DFT results

anatase TiO2 in I41/amd, N on O's site by DFT-HSE06 => transition level above valence band (+5/-1) 2.12 eV, transition level below conduction band (+5/-1) 1.53 eV
B4 zinc oxide, Zn-site Cu adjacent to Zn-site Si by DFT-HSE06 => transition level above valence band (+2/+1) 1.79 eV, transition level below conduction band (+2/+1) 0.75 eV
CaAl4O7 in C2/c, Al vacancy, site 8f at 0.12 0.44 0.74 by r²SCAN with HSE06 band edges => transition level above valence band (-1/-2) 1.77 eV, transition level below conduction band (-1/-2) 4.05 eV, transition level above valence band (-2/-3) 3.11 eV, transition level below conduction band (-2/-3) 2.71 eV
zinc-blende cadmium selenide, Se-site F by DFT-HSE06 => transition level above valence band (+1/0) 1.51 eV, transition level below conduction band (+1/0) 0.01 eV
hexagonal Al₃BC₃ in P6₃cm, C-on-Al antisite defect, on the 4b lattice site, (x, y, z) = (1/3, 2/3, 0.03) by r²SCAN with HSE06 band edges => transition level above valence band (+1/0) 1.70 eV, transition level below conduction band (+1/0) 0.87 eV
tetragonal Cu₂BeSiS₄ in I4̄2m, Si-on-Be antisite defect by r²SCAN with HSE06 band edges (remark: further charges may be stable) => transition level above valence band (+2/+1) 0.96 eV, transition level below conduction band (+2/+1) 1.75 eV, transition level above valence band (+1/0) 1.29 eV, transition level below conduction band (+1/0) 1.42 eV, transition level above valence band (0/-2) 2.01 eV, transition level below conduction band (0/-2) 0.70 eV
Ga3AlP4 in P-43m, O on P's site by r²SCAN with HSE06 band edges => transition level above valence band (+1/0) 1.25 eV, transition level below conduction band (+1/0) 1.05 eV, transition level above valence band (0/-1) 1.66 eV, transition level below conduction band (0/-1) 0.64 eV
orthorhombic silver aluminate (AgAlO₂) in Pna2₁, Al-site Mg by r²SCAN with HSE06 band edges (remark: further charges may be stable) => transition level above valence band (0/-1) 1.29 eV, transition level below conduction band (0/-1) 1.09 eV